AsPd₂Te (P2₁/c, No. 14); HSE06 hybrid DFT (remark: doubtful: it includes the strain energy of another functional's geometry); formation enthalpy -0.45 eV atom⁻¹
Zr2TiS6, neutral S vacancy (next to 1 Ti and 2 Zr) in a sheet, 27-atom cell; HISS (remark: doubtful); E_vac − E_VBM 6.35 eV
NbTe₄W, 2D form; r²SCAN+rVV10; electronic density of states near the Fermi level (within about 0.4 eV) 0.520 states/eV per atom
AlAs₃In₅Sb₃ (010) surface (Amm2, No. 38), 8.6 Å film; HSE06 hybrid DFT; electronic density of states near the Fermi level (within about 0.2 eV) 0.338 states/eV per atom